bare TiN(100) vs. amorphous SiO2 (4.1 OH nm⁻²), initial uptake of MoOCl4 after the inhibitor butanal (100 Pa; a full layer wherever it stays), precursor gas at 10 Pa / transition-state theory on rev-vdW-DF2//r2SCAN+rVV10 (no better than guessing on published processes) (remark: this method missed its lab check on sticking probabilities; first steps on ideal surfaces, not a film's selectivity; one patch of a glass that a learned potential made; the limits are for a further step that takes 1 s or no time; the slab has a lower form; this approach missed its lab check on selectivity) / lower limit of log10 of the uptake rate on TiN(100) over that on SiO2 (250 °C) -14.2 / lower limit of log10 of the uptake rate on TiN(100) over that on SiO2 (400 °C) -14.2 / lower limit of log10 of the uptake rate on TiN(100) over that on SiO2 (550 °C) -14.2 / upper limit of log10 of the uptake rate on TiN(100) over that on SiO2 (250 °C) -1.1 / upper limit of log10 of the uptake rate on TiN(100) over that on SiO2 (400 °C) -1.0 / upper limit of log10 of the uptake rate on TiN(100) over that on SiO2 (550 °C) -0.9